First-principles data

CH3 adsorbed on Ru(10-15) precovered with 1.8 (Cp) per nm², 1.69 nm² cell
functional: optB88-vdW//rev-vdW-DF2
remark: the same calculation in rev-vdW-DF2 missed its lab check on clean surfaces
adsorption energy (negative if bound): -2.57 eV

CH$_3$CH$_2$OH adsorbed on the Ir(111) surface precovered with 7.8 × 10^14 Cl atoms/cm², 1.03 nm² cell
functional: r2SCAN+rVV10//rev-vdW-DF2
remark: the same calculation in rev-vdW-DF2 missed its lab check on clean surfaces; the layer rearranges into a higher form than its reference, and a lower one may exist; the search may have missed a lower arrangement of the layer
adsorption energy (negative if bound): -0.92 eV
change in adsorption energy from the clean surface (positive if weaker): 0.08 eV